Compound  Case  Functional  Remark  Reaction energy (each species adsorbed separately) [eV]
the reaction NH3* → NH2* + H* on Ru(0001) precovered with 2.0 CH2CHCHCH2 per nm²  1.02 nm² cell  optB88-vdW//rev-vdW-DF2  not checked against measurements  -0.33
reaction Mo(N(CH3)2)4* + O* → Mo(CH3NCH2)(N(CH3)2)3* + OH* on Mo(321)  -  r²SCAN+rVV10//rev-vdW-DF2  this method puts whole depositions too far uphill  -0.05